Computed values

Q: What does PBEsol give for the band of the Si-C stretch of C bonded to two C and Si (mixed with the C-C stretch of CH bonded to two C; bend of CH bonded to two C; one mode per cell) at the reacting site after the step O-H* + SiPh(OMe)3 → O-SiPh(OMe)2* + MeOH on amorphous SiO₂ with a surface OH density of 4.1 nm⁻² (slab model with a cell area of 1.5 nm²) (remark: not checked against measurements; one small patch, and a learned potential made the glass; the product may have lower forms; rough, from few k-points)?
A: The total in-plane IR intensity per cell (both components added) is 170 km/mol.